Computed values

At the r²SCAN level, trigonal PdRuF6 (P-31c) shows a highest spin moment in any atom-centred sphere of 1.34 μ_B and an energy of the most stable non-altermagnetic spin configuration with respect to the most stable altermagnetic one of -82 meV per magnetic atom.

At the HSE level, rhombohedral V3MoO6 (R3) shows a maximum absolute site-projected moment within Mo spheres of 1.55 μ_B and a maximum absolute site-projected moment within V spheres of 1.53 μ_B.

At the r²SCAN level, Y3IrPtAl2Sn2 (Amm2) shows an Y 4d orbital occupancy per atom of 2.1, a mean energy of the filled yttrium 4d states measured from the Fermi level of -2.32 eV, an Ir 5d orbital occupancy per atom of 8.1, a mean energy of the filled iridium 5d states measured from the Fermi level of -2.62 eV, a Pt 5d orbital occupancy per atom of 9.0 and a mean energy of the filled platinum 5d states measured from the Fermi level of -3.16 eV.

According to r²SCAN, CaRhPdSn2 (P4/nmm) has an EFG Vzz (Pd) of -4.05 ×10²¹ V/m², an EFG asymmetry parameter η at the Pd site of 0.00, a magnitude of CQ(Pd) of 64.7 MHz and a maximum palladium nuclear quadrupole resonance (NQR) frequency of 19.4 MHz.

At the r²SCAN+rVV10 shifted to the HSE06 gap level, BaAg2GeTe3S (P1) shows a calculated absorption onset relative to the band gap of 0.04 eV, a direct-transition absorption onset at α = 10 × 10⁴ cm⁻¹ of 2.14 eV, a direct absorption coefficient at 589 nm of 8.6 per μm and a theoretical maximum power conversion efficiency of a 0.5 μm thick solar cell from direct absorption of 15.2 %.

At the HSE level, orthorhombic Cs2SrCl4 (Pbam) shows a calculated min. direct gap of 6.23 eV and a calculated band-gap energy (incl. SOC) of 6.20 eV.

At the r²SCAN+rVV10 shifted to the HSE06 gap level, monoclinic C17H16N4 (Pc) shows an index of refraction along b at a wavelength of 589 nm of 5.94, a n (λ = 589 nm, E at 4° to c) of 1.11 and a refractive index at 589 nm nearly normal to the bc plane of 2.18.

At the r²SCAN level, monoclinic Sr2AgAl3 (Cm) shows a partial DOS of Sr 4d states at EF per eV and Sr atom of 0.67, a partial DOS of Ag 4d states at EF per eV and Ag atom of 0.069 and a partial DOS of Al 3p states at EF per eV and Al atom of 0.64.

According to r²SCAN+rVV10, monoclinic La4SnPS2 (P2/m) (remark: metallic, and in good metals electrons carry most of the heat) has a Pugh ratio (K/G) of 1.76, a longitudinal sound velocity of 4.67 km/s, a shear-wave speed cs of 2.65 km/s, an average sound velocity of 2.95 km/s, a ΘD of 288 K and a minimum lattice thermal conductivity of 0.60 W/m-K.

According to r²SCAN, triclinic Bi3AsO7 (P-1) has a hole effective mass at 13° from the a axis of 2.0 mₑ, a m*h (21° off [1−11]) of 3.5 mₑ and a m*h (5° off [011]) of 5.1 mₑ.

According to r²SCAN+rVV10, Sr3ZnO (Pm-3m) has a volume per atom of 27.1 Å3/atom.

According to r²SCAN+U, monoclinic Cr(SeO3)2 (P2_1/c) has a site-projected magnetic moment of Cr of 1.75 μ_B.

According to r²SCAN, monoclinic Na2CrHf2S6 (C2/m) has a Cr 3d orbital occupancy per atom of 4.7, an occupied Cr 3d band center relative to the valence band maximum of -2.34 eV, a Hf 5d orbital occupancy per atom of 2.6, a S 3p orbital occupancy per atom of 4.8 and an occupied S 3p band center relative to the valence band maximum of -3.99 eV.

At the r²SCAN level, Cr2Co5Ni4 (C2/m) shows a volume per atom of 11.1 Å3/atom.

According to r²SCAN, cuprosklodowskite (CuU2Si2O10(OH)2·6H2O) has an electron effective mass along the b axis of 9.9 mₑ.

According to r²SCAN+U, monoclinic Ba2SrNpO6 (P2_1/c) has a volume per atom of 17.2 Å3/atom.